Calculated properties

Ni substituting for Ir at the Σ3 (111)[1-10] symmetric tilt grain boundary in CsCl-type IrAl (one solute atom per 0.62 nm²) was studied in DFT (PBEsol) (remark: not checked against measurements; the fracture surfaces are metastable), where its Rice-Wang change in the work of separation per solute atom (negative if embrittling) (solute at its most stable site on either fracture surface) equals -0.82 eV.
Cu at the coincidence interface of Rh(111) with two sheets of graphene (one solute atom per 0.81 nm², matched at 13:16 surface cells, rotated by 13.9°, graphene strained by -1.6% and -1.6%) was studied in r2SCAN+rVV10 (remark: the same calculation in r2SCAN missed its lab check; an idealized interface, with no sites tried inside the graphene; the host has moments that may be an artifact), where its Rice-Wang change in the work of separation per solute atom (negative if embrittling) (solute on the graphene fracture surface) equals 3.53 eV and its change in the work of separation per area (solute on the graphene fracture surface) equals 0.70 J/m².
Within DFT (PBEsol), C in place of Si at the MoSi2(110) (tetragonal) / TaN(0001) (WC-type, Ta-terminated) coincidence interface (1 solute per 0.71 nm², 4:9 surface unit cell match, twist angle 0.1°, TaN strain 2.8% and 2.5%) (remark: the same calculation in r2SCAN missed its lab check; an idealized interface, with no sites tried inside the TaN; the conductor would break within itself first) is found to have a Rice-Wang change in the work of separation per solute atom (negative if embrittling) (solute on the MoSi2 fracture surface) of 0.98 eV.
W-for-Al substitution at the Σ7 (321)[-111] STGB of CsCl-type RuAl (one solute per 1.00 nm² of boundary area) was studied in RPBE (remark: not checked against measurements), where its Rice-Wang change in the work of separation per solute atom (negative if embrittling) (solute at its most stable site on either fracture surface) equals -0.18 eV.